{"formula": "ordered In0.25Ga0.75Sb0.75As0.25", "sg": "P3m1, no. 156", "xc": "r²SCAN+rVV10", "net magnetic moment μ [μB/atom]": 0.00}
{"formula": "CeP2Ru2", "sg": "I4/mmm, no. 139", "xc": "r²SCAN", "compression modulus [GPa]": 140}
{"formula": "As3Ga2InTeZn(110) surface", "sg": "Cmc21, no. 36", "case": "against: TiO2", "xc": "HSE06, as a correction to r²SCAN+rVV10", "ionization energy (HSE06) [eV]": 5.13, "EA (HSE06) [eV]": 3.96}
{"formula": "Cu2HgS2Se2Sn(100) surface", "sg": "C2, no. 5", "xc": "r²SCAN", "remark": "on (100), next to Cu and S", "dissociative adsorption barrier of gas-phase H2 (r2SCAN) [eV]": 1.53, "r2SCAN energy of H2 fragments coadsorbed on neighboring sites [eV]": 1.44, "DFT-r2SCAN transition-state energy for bond cleavage in H2 [eV]": 1.53}
{"formula": "AgIn2MgO12V3", "sg": "C2/c, no. 15", "xc": "GGA-PBEsol", "compression modulus [GPa]": 78}
{"formula": "BInPd8(10-11) surface", "sg": "P-3m1, no. 164", "xc": "GGA-PBEsol", "specific surface energy [J/m²]": 1.59}
{"formula": "LaLuO6Te", "sg": "P212121, no. 19", "xc": "r²SCAN", "weighted surface energy of the Wulff shape [J/m²]": 1.16, "proportion of the equilibrium particle surface occupied by the dominant facet type [%]": 29, "flatness of the Wulff polyhedron": 1.04, "crystal elongation from the Wulff construction": 1.01, "sphericity of the Wulff shape": 0.95, "formation energy at a particle size of 5 nm [eV/atom]": -2.619}
{"formula": "CsIn9Li2Pt6", "sg": "P4/nmm, no. 129", "xc": "r²SCAN", "theoretical density [g/cc]": 9.59, "E_compound − E_competing phases [meV/atom]": 94, "atomisation energy per atom [eV/atom]": 3.81, "DOS at the Fermi level [per eV per atom]": 0.32}
{"formula": "BeCdMg3Te5", "sg": "P21, no. 4", "xc": "r²SCAN+rVV10", "heat of formation [eV/atom]": -0.79}
{"formula": "Na2O4W", "sg": "C2/c, no. 15", "xc": "r²SCAN", "weighted surface energy of the Wulff shape [J/m²]": 0.33, "proportion of the equilibrium particle surface occupied by the dominant facet type [%]": 28, "flatness of the Wulff polyhedron": 1.23, "crystal elongation from the Wulff construction": 1.15, "sphericity of the Wulff shape": 0.92, "formation energy at a particle size of 5 nm [eV/atom]": -2.262}
{"formula": "rock-salt NY", "sg": "Fm-3m, no. 225", "xc": "r²SCAN", "theoretical density [g/cc]": 5.83, "E_compound − E_competing phases [meV/atom]": -334, "atomisation energy per atom [eV/atom]": 6.41, "expt.": "density = 5.89 g/cm³ (X-ray density), cohesive energy = 1197 kJ/mol (heats of formation)"}
{"formula": "Al7BC16N8Si16", "sg": "P3m1, no. 156", "xc": "HSE", "average volume per atom [Å³/atom]": 10.1}